Simulation summary

Q: What does r2SCAN meta-GGA give for hexagonal CuGa (P6/mmm, No. 191)?
A: The V/N is 15.1 Å3/atom.

Task: estimate the r²SCAN shifted to the HSE06 gap result for monoclinic NaPdF<sub>3</sub> (P2<sub>1</sub>/m, No. 11).
Answer: optical absorption edge at 1 μm⁻¹ (direct transitions only) 3.16 eV, calculated absorption onset energy minus bandgap 0.33 eV, optical absorption edge at 10 μm⁻¹ (direct transitions only) 3.22 eV, direct absorption coefficient at 589 nm 0.00 per μm and limiting efficiency of a 0.5-micrometre-thick solar cell based on the direct absorption spectrum 2.7 %